Simulation summary

1. bare Mo(110) surface, reaction Mo(NtBu)2(NMe2)2 → Mo(NtBu)2(NMe2)* + NMe2* (Mo(NtBu)2(NMe2)2 = bis(tert-butylimido)bis(dimethylamido)molybdenum) at a full inhibitor layer of pyridine (bound by pyridine → C5H4N* + ½ H2; 4.6 per nm²), less one molecule per cell,, simulation cell cross-section 1.54 nm²: rev-vdW-DF2//r²SCAN+rVV10 (remark: not checked against measurements) reaction energy with the products still adsorbed, referenced to the separated reactants 0.08 eV